Computed values

## B2 MgAg [Pm-3m], +2.4% biaxial strain in the (110) plane
DFT-PBE results
N(E) within ~0.2 eV of E_F: 0.291 states/eV per atom
average Fermi velocity: 12.62 10⁵ m/s
Drude plasma energy ħω_p averaged over directions: 8.332 eV
orientation-averaged ρλ product: 9.402 10⁻¹⁶ Ω m²
average in-plane stress (tensile positive): 2.713 GPa